With rev-vdW-DF2, we obtain for the reaction MoCp(CO)2(NO)* → Mo(cyclo[CCHCHCHCH])(CO)2(NO)* + H* on Mo(110) precovered with 11.4 O per nm² (A = 1.75 nm²) (remark: this method missed its lab check on clean surfaces' barriers; the layer rearranges into a higher form than its reference, and a lower one may exist; the layer has a lower arrangement that the search missed) an activation barrier relative to the adsorbed reactant of 1.37 eV.